First-principles data

We ran r2SCAN meta-GGA on Si [Fd-3m] (under a constant hydrostatic pressure of 8 GPa, in tension along [100], other stresses relaxed, stress and strain counted from the hydrostatic state) and found that its σ_true (tension, ε = 1%) is 1.44 GPa, its σ_true (tension, ε = 2.5%) is 3.67 GPa, its σ_true (tension, ε = 5%) is 7.58 GPa, its σ_true (tension, ε = 7.5%) is 11.7 GPa, its σ_true (tension, ε = 10%) is 15.9 GPa and its σ_true (tension, ε = 12.5%) is 20.0 GPa.

When GaN [P63mc] (wurtzite, uniaxial strain perpendicular to the (11-20) plane, in-plane lattice parameters fixed) is calculated with RPBE, the σ_true (tension, ε = 18%) is 31.3 GPa, the σ_true (tension, ε = 21%) is 32.3 GPa, the σ_true (tension, ε = 24%) is 32.5 GPa, the σ_true (tension, ε = 27%) is 32.0 GPa and the σ_true (tension, ε = 30%) is 30.9 GPa.

We ran r2SCAN meta-GGA on Ga2O3 [C2/m] (β-Ga2O3 type, a > c > b, monoclinic angle 104°, [010] tension, other stress components relaxed) (remark: past the first instability in r2SCAN) and found that its σ_true (tension, ε = 10%) is 20.1 GPa, its σ_true (tension, ε = 12.5%) is 22.8 GPa, its σ_true (tension, ε = 15%) is 24.5 GPa, its σ_true (tension, ε = 17.5%) is 24.7 GPa, its σ_true (tension, ε = 18.8%) is 24.4 GPa and its σ_true (tension, ε = 20%) is 22.8 GPa.

We ran RPBE on CoSi2 [Fm-3m] (fluorite-type structure, in uniaxial strain normal to (110), lateral lattice held) and found that its σ_true (tension, ε = 1.2%) is 3.23 GPa, its σ_true (tension, ε = 3%) is 7.77 GPa, its σ_true (tension, ε = 6%) is 14.5 GPa, its σ_true (tension, ε = 9%) is 19.2 GPa and its σ_true (tension, ε = 12%) is 22.5 GPa.

We ran RPBE on Ge [Fd-3m] (uniaxial strain ε_zz, z ⊥ (110), ε_xx = ε_yy = ε_xy = 0) and found that its σ_true (tension, ε = 1.2%) is 1.36 GPa, its σ_true (tension, ε = 3%) is 3.18 GPa, its σ_true (tension, ε = 6%) is 5.77 GPa, its σ_true (tension, ε = 9%) is 7.72 GPa, its σ_true (tension, ε = 12%) is 9.20 GPa and its σ_true (tension, ε = 15%) is 10.4 GPa.

We ran r2SCAN meta-GGA on an ordered alloy with Ca substituting for 1 of 8 Al atoms in AlN [P63mc] (wurtzite structure, neutral Al7CaN8 cell of symmetry Cm, in tension along [0001], other stresses relaxed) (remark: the cell distorts with no load, and only one orientation of that was followed) and found that its σ_true (tension, ε = 12.2%) is 30.1 GPa, its σ_true (tension, ε = 12.5%) is 30.3 GPa and its σ_true (tension, ε = 12.8%) is 29.5 GPa.

When BAs [F-43m] (stretched along [110], otherwise unconstrained) is calculated with r2SCAN meta-GGA, the σ_true (tension, ε = 30%) is 32.4 GPa.

We ran DFT (PBEsol) on TiSi2 [Fddd] (C54-type structure, setting with b < a < c, [110] tensile loading, remaining stresses relaxed to zero) and found that its σ_true (tension, ε = 21.2%) is 17.2 GPa, its σ_true (tension, ε = 22.5%) is 26.5 GPa and its σ_true (tension, ε = 25%) is 26.4 GPa.

We ran RPBE on InP [F-43m] (under a constant hydrostatic tension of 2 GPa, in tension along [111], other stresses relaxed, stress and strain counted from the hydrostatic state) and found that its σ_true (tension, ε = 1%) is 0.89 GPa, its σ_true (tension, ε = 2.5%) is 2.12 GPa, its σ_true (tension, ε = 5%) is 4.00 GPa, its σ_true (tension, ε = 7.5%) is 5.53 GPa, its σ_true (tension, ε = 10%) is 6.58 GPa and its σ_true (tension, ε = 11.2%) is 6.86 GPa.

When Ir [Fm-3m] ([100] tensile test at a constant confining pressure of 4 GPa, other stresses relaxed, stress and strain measured from the hydrostatically compressed state) is calculated with RPBE (remark: past the first instability in r2SCAN), the σ_true (tension, ε = 27.5%) is 48.0 GPa, the σ_true (tension, ε = 30%) is 47.4 GPa and the σ_true (tension, ε = 32.5%) is 46.3 GPa.

When Ru [P63/mmc] (uniaxial strain ε_zz, z ⊥ (10-10), ε_xx = ε_yy = ε_xy = 0) is calculated with r2SCAN meta-GGA, the σ_true (tension, ε = 1.2%) is 6.89 GPa, the σ_true (tension, ε = 3%) is 16.0 GPa, the σ_true (tension, ε = 6%) is 28.4 GPa, the σ_true (tension, ε = 9%) is 37.5 GPa and the σ_true (tension, ε = 12%) is 43.7 GPa.

When WC [P-6m2] (WC-type structure, in tension along [10-10], other stresses relaxed) is calculated with RPBE, the σ_true (tension, ε = 15%) is 62.6 GPa, the σ_true (tension, ε = 17.5%) is 67.2 GPa, the σ_true (tension, ε = 20%) is 70.0 GPa, the σ_true (tension, ε = 22.5%) is 70.7 GPa, the σ_true (tension, ε = 25%) is 69.8 GPa and the σ_true (tension, ε = 27.5%) is 66.8 GPa.

We ran RPBE on RuAl [Pm-3m] (relaxed [111] tensile loading at a fixed hydrostatic pressure of −2 GPa, stress and strain measured from equilibrium at that pressure) and found that its σ_true (tension, ε = 1%) is 2.72 GPa, its σ_true (tension, ε = 2.5%) is 6.32 GPa, its σ_true (tension, ε = 5%) is 11.2 GPa, its σ_true (tension, ε = 7.5%) is 14.8 GPa, its σ_true (tension, ε = 10%) is 17.4 GPa and its σ_true (tension, ε = 12.5%) is 19.0 GPa.

When HfN [Fm-3m] (stretched along [100], otherwise unconstrained) is calculated with r2SCAN meta-GGA (remark: past the first instability in r2SCAN), the σ_true (tension, ε = 8.8%) is 30.4 GPa, the σ_true (tension, ε = 10%) is 31.0 GPa, the σ_true (tension, ε = 11%) is 31.1 GPa, the σ_true (tension, ε = 12.5%) is 30.8 GPa and the σ_true (tension, ε = 15%) is 29.9 GPa.

We ran r2SCAN meta-GGA on LiTaO3 [R3c] (LiNbO3-type structure, in tension along [0001], other stresses relaxed) and found that its σ_true (tension, ε = 1%) is 2.37 GPa, its σ_true (tension, ε = 2.5%) is 5.95 GPa, its σ_true (tension, ε = 5%) is 11.7 GPa, its σ_true (tension, ε = 7.5%) is 17.1 GPa, its σ_true (tension, ε = 10%) is 21.9 GPa and its σ_true (tension, ε = 12.5%) is 26.0 GPa.

We ran r2SCAN meta-GGA on NiAl [Pm-3m] (stretched along [100], otherwise unconstrained) and found that its σ_true (tension, ε = 30%) is 19.9 GPa, its σ_true (tension, ε = 32.5%) is 23.3 GPa, its σ_true (tension, ε = 35%) is 26.8 GPa and its σ_true (tension, ε = 37.5%) is 30.0 GPa.

When TaN [P-6m2] (WC-type phase, hydrostatically compressed to 4 GPa, then stretched along [0001], other stresses kept at their preload values, stress and strain measured from the preloaded state) is calculated with RPBE (remark: past the first instability in r2SCAN), the σ_true (tension, ε = 17.5%) is 88.5 GPa, the σ_true (tension, ε = 20%) is 95.3 GPa, the σ_true (tension, ε = 22.5%) is 100.9 GPa, the σ_true (tension, ε = 25%) is 105.3 GPa, the σ_true (tension, ε = 27.5%) is 108.4 GPa and the σ_true (tension, ε = 30%) is 110.1 GPa.

When ZrO2 [P42/nmc] (tetragonal structure, in tension along [001], other stresses relaxed) is calculated with DFT (PBEsol) (remark: past the first instability in r2SCAN), the σ_true (tension, ε = 5%) is 11.2 GPa, the σ_true (tension, ε = 7.5%) is 14.4 GPa, the σ_true (tension, ε = 10%) is 16.4 GPa, the σ_true (tension, ε = 11.2%) is 17.3 GPa, the σ_true (tension, ε = 12.5%) is 17.7 GPa and the σ_true (tension, ε = 15%) is 18.3 GPa.

We ran r2SCAN meta-GGA on HfO2 [P21/c] (baddeleyite structure, axes a < b < c, β = 100°, in tension along [010], other stresses relaxed) and found that its σ_true (tension, ε = 1%) is 2.90 GPa, its σ_true (tension, ε = 2.5%) is 7.41 GPa, its σ_true (tension, ε = 5%) is 15.0 GPa, its σ_true (tension, ε = 7.5%) is 22.2 GPa, its σ_true (tension, ε = 8.8%) is 25.1 GPa and its σ_true (tension, ε = 10%) is 27.6 GPa.

We ran r2SCAN meta-GGA on TiN [Fm-3m] ([111] tensile test at a constant confining pressure of 8 GPa, other stresses relaxed, stress and strain measured from the hydrostatically compressed state) (remark: past the first instability in r2SCAN) and found that its σ_true (tension, ε = 35%) is 117.2 GPa, its σ_true (tension, ε = 37.5%) is 120.2 GPa, its σ_true (tension, ε = 40%) is 122.3 GPa, its σ_true (tension, ε = 42.5%) is 123.1 GPa, its σ_true (tension, ε = 45%) is 122.1 GPa and its σ_true (tension, ε = 47.5%) is 119.3 GPa.

When BN [F-43m] (stretched along [110], otherwise unconstrained) is calculated with r2SCAN meta-GGA (remark: past the first instability in r2SCAN), the σ_true (tension, ε = 15%) is 80.0 GPa, the σ_true (tension, ε = 17.5%) is 84.2 GPa, the σ_true (tension, ε = 20%) is 86.2 GPa, the σ_true (tension, ε = 22.5%) is 86.2 GPa, the σ_true (tension, ε = 25%) is 84.6 GPa and the σ_true (tension, ε = 27.5%) is 81.2 GPa.

We ran r2SCAN meta-GGA on Mo [Im-3m] (stretched along [100], otherwise unconstrained) and found that its σ_true (tension, ε = 1%) is 3.96 GPa, its σ_true (tension, ε = 2.5%) is 9.58 GPa, its σ_true (tension, ε = 5%) is 18.0 GPa, its σ_true (tension, ε = 7.5%) is 24.6 GPa, its σ_true (tension, ε = 10%) is 29.4 GPa and its σ_true (tension, ε = 12.5%) is 31.5 GPa.

We ran RPBE on Al3Sc [Pm-3m] (L12 structure, in tension along [100], other stresses relaxed) (remark: past the first instability in r2SCAN) and found that its σ_true (tension, ε = 15%) is 13.1 GPa, its σ_true (tension, ε = 17.5%) is 13.8 GPa, its σ_true (tension, ε = 20%) is 14.7 GPa, its σ_true (tension, ε = 22.5%) is 15.4 GPa, its σ_true (tension, ε = 25%) is 15.9 GPa and its σ_true (tension, ε = 27.5%) is 16.2 GPa.

When C [Fd-3m] (uniaxial strain ε_zz, z ⊥ (100), ε_xx = ε_yy = ε_xy = 0) is calculated with DFT (PBEsol) (remark: past the first instability in r2SCAN), the σ_true (tension, ε = 33%) is 219.9 GPa, the σ_true (tension, ε = 36%) is 227.0 GPa, the σ_true (tension, ε = 39%) is 228.0 GPa, the σ_true (tension, ε = 42%) is 225.5 GPa and the σ_true (tension, ε = 45%) is 218.7 GPa.

When MoSi2 [I4/mmm] (C11b-type structure, tensile axis [100], uniaxial stress state) is calculated with r2SCAN meta-GGA (remark: past the first instability in r2SCAN), the σ_true (tension, ε = 15%) is 39.3 GPa, the σ_true (tension, ε = 16.4%) is 40.5 GPa, the σ_true (tension, ε = 17.5%) is 39.7 GPa, the σ_true (tension, ε = 18.1%) is 39.0 GPa, the σ_true (tension, ε = 18.8%) is 37.1 GPa and the σ_true (tension, ε = 20%) is 33.2 GPa.

We ran DFT (PBEsol) on Al [Fm-3m] (stretched along [210], otherwise unconstrained) and found that its σ_true (tension, ε = 15%) is 5.54 GPa, its σ_true (tension, ε = 16.2%) is 5.46 GPa and its σ_true (tension, ε = 17.5%) is 5.22 GPa.

We ran DFT (PBEsol) on SiC [P63mc] (4H polytype, in tension along [0001], other stresses relaxed) and found that its σ_true (tension, ε = 1%) is 5.25 GPa, its σ_true (tension, ε = 2.5%) is 12.7 GPa, its σ_true (tension, ε = 5%) is 24.1 GPa, its σ_true (tension, ε = 7.5%) is 33.6 GPa, its σ_true (tension, ε = 10%) is 41.1 GPa and its σ_true (tension, ε = 12.5%) is 46.1 GPa.

We ran DFT (PBEsol) on an ordered alloy with B substituting for 1 of 8 Ga atoms in GaAs [F-43m] (F-43m Ga7BAs8 cell, zero net charge, [111] tensile loading, transverse and shear stresses relaxed) and found that its σ_true (tension, ε = 10.6%) is 10.4 GPa, its σ_true (tension, ε = 11.2%) is 9.93 GPa and its σ_true (tension, ε = 12.5%) is 10.0 GPa.

When WSi2 [I4/mmm] (C11b structure, in tension along [001], other stresses relaxed) is calculated with r2SCAN meta-GGA (remark: past the first instability in r2SCAN), the σ_true (tension, ε = 10%) is 34.3 GPa, the σ_true (tension, ε = 12.5%) is 37.4 GPa, the σ_true (tension, ε = 15%) is 38.8 GPa, the σ_true (tension, ε = 17.5%) is 39.2 GPa and the σ_true (tension, ε = 20%) is 38.1 GPa.

When Rh [Fm-3m] (in tension along [100], other stresses relaxed) is calculated with DFT (PBEsol), the σ_true (tension, ε = 1%) is 3.45 GPa, the σ_true (tension, ε = 2.5%) is 8.42 GPa, the σ_true (tension, ε = 5%) is 16.1 GPa, the σ_true (tension, ε = 7.5%) is 22.8 GPa and the σ_true (tension, ε = 10%) is 28.2 GPa.

We ran DFT (PBEsol) on GeTe [R3m] (polar rhombohedral structure, in tension along [0001], other stresses relaxed) and found that its σ_true (tension, ε = 1%) is 0.47 GPa, its σ_true (tension, ε = 2.5%) is 1.05 GPa, its σ_true (tension, ε = 5%) is 1.86 GPa, its σ_true (tension, ε = 7.5%) is 2.48 GPa, its σ_true (tension, ε = 10%) is 2.88 GPa and its σ_true (tension, ε = 11.2%) is 3.01 GPa.

When Nb [Im-3m] (stretched along [110], otherwise unconstrained) is calculated with DFT (PBEsol), the σ_true (tension, ε = 1%) is 0.62 GPa, the σ_true (tension, ε = 1.75%) is 0.94 GPa, the σ_true (tension, ε = 2.5%) is 1.12 GPa, the σ_true (tension, ε = 5%) is 3.41 GPa, the σ_true (tension, ε = 7.5%) is 6.43 GPa and the σ_true (tension, ε = 10%) is 9.89 GPa.